DFT results

WC predicts that Fe14CoPb (Cmmm) has a computed energy band gap of 0.00 eV.
r2SCAN+SOC gives Cu3AgPd2 (I4/mmm) (I4/mmm order with 56% unlike pairs) (remark: doubtful: it includes the strain energy of another functional's geometry) an E − E(P4/mmm ordering) of -6.321 meV/atom.
DFT-PBEsol gives ZrNbSi2As2 (P4mm) a lowest zone-centre optic mode frequency (negative when imaginary) of 110.7 cm⁻¹.
rVV10 predicts that β-acetonitrile (C2H3N) (+1.5% uniaxial strain along [010]) has a computed E_g (direct) of 6.404 eV.
WC gives paratellurite (TeO2) (+3% biaxial strain in the (001) plane) a median energy of optical transitions of 5.607 eV, an E(ε) − E(0) of 6.437 meV/atom and a mean in-plane stress (negative in compression) of 2.251 GPa.
DFT-r2SCAN predicts that W3Pt (Pm-3n) (+1% biaxial strain in the (001) plane) has a cell volume per atom of 16.0 Å³/atom.
MS0 gives In2AgAuNi (P3m1) (remark: doubtful: it includes the strain energy of another functional's geometry) a heat of formation of -0.09 eV per atom.
evGW@r2SCAN predicts that Mo2VReTe8 (Imm2) (+2% biaxial strain in the (010) plane) has a computed E_g (direct) of 1.082 eV.
vdW-DF-cx gives ZnSn2CaO4 (Imm2) (remark: doubtful: it relaxed to a cell whose proportions differ from the given one's by over 8%) an effective mass of electrons of 0.22 mₑ.
DFT-PBEsol predicts that PtMn3 (Pm-3n) (spins 120° order) has a DOS near E_F (about ±0.2 eV) of 1.544 states/eV per atom, a largest on-site spin moment of 1.636 μB and a ΔE vs. the calculation with initially parallel spins of -35.21 meV per Mn atom. In experiments on PtMn3 (phase not stated), the ordered moment is 3 μB (for Mn, triangular structure, neutron diffraction).
SevenNet-0 (machine-learned potential) gives NbGa4O8 (C2/m) (remark: without LO-TO splitting) a highest phonon wavenumber at q = 0 (without LO–TO splitting) of 684 cm⁻¹.
r2SCAN+D3(BJ) predicts that AgH4C2N3Se2 (P21/c) has a cell volume per atom of 13.5 Å³/atom.
DFT-r2SCAN predicts that Ni2In-type SnMn2 (P6_3/mmc) (spins ferromagnetic) has a total magnetic moment per atom of 2.29 Bohr magnetons per atom. In the lab, SnMn2 (P63/mmc) shows a saturation moment per atom of 0.9 μB.
DFT-r2SCAN gives Y3Ta2N5O2 (I4/mmm) (on the lattice of La3Ta2N5O2) an effective mass of electrons of 0.19 mₑ.
DFT-PBEsol predicts that La5LuAs6 (C2/m) has a computed energy band gap of 0.00 eV.
DFT-r2SCAN predicts that Cu2PtSc2 (I4/mmm) (-2.4% uniaxial strain along [110], other dimensions held) has a mean nearest-neighbour (NN) spacing of 2.645 Å, a shortest bond length from Pt to its first coordination sphere of 2.778 Å and a maximum first-shell bond length around platinum of 3.281 Å.
DFT-r2SCAN predicts that Cu6TiHf3 (Amm2) has a heat of formation of -0.11 eV per atom.
DFT-r2SCAN predicts that TlBa2SbO6 (R-3) (remark: doubtful) has a low-frequency dielectric constant of 21.7.
DFT (LDA) gives Pd8TaZr (Cmmm) a computed energy band gap of 0.00 eV.
DFT-r2SCAN gives AgAu3Pb (C2/c) (remark: doubtful: it relaxed to a cell whose proportions differ from the given one's by over 8%) a lowest zone-centre optic mode frequency (negative when imaginary) of 20.68 cm⁻¹.
HSE06+D3(BJ) gives C2H9N4Te4P (Cc) (at 2.5 GPa) a computed energy band gap of 1.71 eV.
GW (G0W0 from r2SCAN) gives C18H12IN3O3 (P-1) a computed E_g (direct) of 4.159 eV.
PET-OMAD-S (machine-learned potential) gives Na2TlCl5 (I4mm) a cell volume per atom of 39.2 Å³/atom.
DFT-PBEsol gives BaTiSe3 (P3m1) an effective mass of electrons of 0.70 mₑ.